DFT results

r2SCAN-D4//ωB97X-D3(BJ) gives the gas-phase dissociative ionization e⁻ + Sn(OH)(acac) → Sn(OH)⁺ + acac + 2 e⁻ (acac: acetylacetonato) (remark: not checked against measurements) a thermochemical threshold energy at 0 K of 10.68 eV.
B2GP-PLYP-D3(BJ)//ωB97X-D3(BJ) predicts that the gas-phase dissociative ionization e⁻ + AlMe2(StBu) → AlMe(StBu)⁺ + CH3 + 2 e⁻ (remark: not checked against measurements) has a thermochemical threshold energy at 0 K of 9.41 eV.
r2SCAN-D4//ωB97X-D3(BJ) predicts that the gas-phase dissociative ionization e⁻ + SnMe2(iPr) → SnMe(iPr)⁺ + CH3 + 2 e⁻ (remark: not checked against measurements) has a thermochemical threshold energy at 0 K of 8.80 eV.
PBE0-D3(BJ)//ωB97X-D3(BJ) gives the gas-phase dissociative ionization e⁻ + GaH3(PH3) → GaH3 + PH3⁺ + 2 e⁻ (remark: not checked against measurements) a thermochemical threshold energy at 0 K of 10.27 eV.
B2GP-PLYP-D3(BJ)//ωB97X-D3(BJ) gives the gas-phase ion-pair formation e⁻ + SnMe3(OCH2CF3) → SnMe3⁺ + OCH2CF3⁻ + e⁻ (remark: not checked against measurements) a thermochemical threshold energy at 0 K of 7.61 eV.
ωB97M-V//ωB97X-D3(BJ) gives the dissociative attachment of a free electron to GeCl$_2$(NH$_2$)$_2$ (gas phase, products GeCl(NH$_2$)$_2$⁻ and Cl) (remark: not checked against measurements) a thermochemical threshold energy at 0 K of 1.62 eV.
ωB97M-V//ωB97X-D3(BJ) gives the gas-phase dissociative electron attachment e⁻ + WO2(OiPr)2 → WO(OiPr)2 + O⁻ (remark: not checked against measurements) a thermochemical threshold energy at 0 K of 5.32 eV.
CCSD(T)//ωB97X-D3(BJ) gives the polar dissociation of an isolated MoF$_4$(NH$_2$) molecule to MoF$_3$(NH$_2$)⁺ and F⁻ by electron impact (remark: not checked against measurements; some of this molecule's thresholds have a large triples correction) a thermochemical threshold energy at 0 K of 9.44 eV.
r2SCAN-D4//ωB97X-D3(BJ) predicts that the gas-phase ion-pair formation e⁻ + SiMe(OH)3 → SiMe(OH)2⁺ + OH⁻ + e⁻ (remark: not checked against measurements) has a thermochemical threshold energy at 0 K of 10.39 eV.
ωB97M-V//ωB97X-D3(BJ) predicts that the gas-phase dissociative ionization e⁻ + Me2SO2 → CH3SO2 + CH3⁺ + 2 e⁻ (parent molecule: dimethyl sulfone) (remark: not checked against measurements) has a thermochemical threshold energy at 0 K of 12.74 eV.
r2SCAN-D4//ωB97X-D3(BJ) gives the gas-phase dissociative electron attachment e⁻ + GeMe2(NH2)2 → GeMe2(NH2) + NH2⁻ (remark: not checked against measurements) a thermochemical threshold energy at 0 K of 2.93 eV.
B2GP-PLYP-D3(BJ)//ωB97X-D3(BJ) gives the gas-phase dissociative ionization e⁻ + SiF3(NH3) → SiF3 + NH3⁺ + 2 e⁻ (remark: not checked against measurements) a thermochemical threshold energy at 0 K of 10.45 eV.
ωB97M-V//ωB97X-D3(BJ) predicts that dissociative electron capture by gaseous ZnFCl to give ZnCl + F⁻ (remark: not checked against measurements) has a thermochemical threshold energy at 0 K of 1.82 eV.
ωB97M-V//ωB97X-D3(BJ) gives the gas-phase dissociative electron attachment e⁻ + ZnMe(StBu) → Zn(StBu)⁻ + CH3 (remark: not checked against measurements) a thermochemical threshold energy at 0 K of 1.45 eV.
PBE0-D3(BJ)//ωB97X-D3(BJ) predicts that the gas-phase dissociative electron attachment e⁻ + AlMe2(NHMe) → AlMe(NHMe)⁻ + CH3 (remark: not checked against measurements) has a thermochemical threshold energy at 0 K of 2.54 eV.
PBE0-D3(BJ)//ωB97X-D3(BJ) gives the dissociative attachment of a free electron to COI$_2$ (gas phase, products CI$_2$⁻ and O) (remark: not checked against measurements) a thermochemical threshold energy at 0 K of 5.09 eV.